DFT results

1. tetragonal LaMg$_8$ (I4/mmm): mBEEF (remark: doubtful: it includes the strain energy of another functional's geometry) formation energy -0.03 eV per atom
2. tetragonal Ru$_3$WSi$_2$ (101) surface (P4/mmm), 11.0 Å thick layer: r²SCAN theoretical band gap 0.00 eV
3. trigonal TiTa$_2$Ba$_3$O$_9$ (P-3m1), neutral vacant Ta site (Va$_{Ta}$), supercell of 45 atoms: r²SCAN density of states within about 0.4 eV of the Fermi level 0.150 states/eV per atom
4. In$_3$Pt$_2$, (0001) slab, approx. thickness 11 Å, Sn instead of the outermost In: optB88-vdW theoretical band gap 0.00 eV
5. hexagonal CuCo$_4$ (P-6m2): WC density of states within about 0.4 eV of the Fermi level 0.979 states/eV per atom, spin polarisation near the Fermi level -42.48 %, largest spin moment on one atom 1.561 μB
6. Cs2HfBrI5 (I4mm): vdW-DF-cx theoretical widest gap near the Fermi level 2.056 eV, theoretical gap between filled and empty levels 2.056 eV
7. W3Si5C8 (Cm), neutral W vacancy (site 3 of 3), 32-atom cell: optB86b-vdW density of states within about 0.4 eV of the Fermi level 0.182 states/eV per atom
8. Hf5Si3 (P63/mcm), K substituting for Hf (15-fold site), 1 in 20: r2SCAN+rVV10 density of states within about 0.4 eV of the Fermi level 0.462 states/eV per atom
9. rhombohedral Ir$_4$LaSe$_8$ (R-3m): r²SCAN density of states within about 0.4 eV of the Fermi level 0.438 states/eV per atom
10. trigonal Ca$_2$BaP$_2$ (P-3m1): r²SCAN bulk modulus 42 GPa
11. monoclinic NbTlOF$_4$ (100) surface (C2), 9.3 Å thick layer: HISS ionization potential 9.24 eV
12. Pd7InGe2 (I4/mmm): PET-OMAD-S (machine-learned potential) elastic constant C44 55.10 GPa, Poisson's ratio (Hill average) 0.355, longitudinal speed of sound in a polycrystal 4.627 km/s, transverse speed of sound in a polycrystal 2.196 km/s, elastic Debye temperature 292.9 K
13. PdTl2F6 (Fm-3m), (110) surface, 9.0 Å film: HSE theoretical band gap 3.75 eV
14. orthorhombic WSeTe (Pmmn), nanosheet, 1-layer: HISS ionization potential 5.27 eV
15. orthorhombic GaAgSr$_2$ (010) surface (Amm2), 9.1 Å thick layer: BLYP (remark: doubtful: it includes the strain energy of another functional's geometry) surface energy 0.58 J/m²
16. orthorhombic ordered ScSBr$_{0.5}$I$_{0.5}$ (Pmm2), Cl-on-Br substitution (Cl$_{Br}$), substitution level 1/4: HSE06+D3(BJ) theoretical widest gap near the Fermi level 2.690 eV, theoretical gap between filled and empty levels 2.690 eV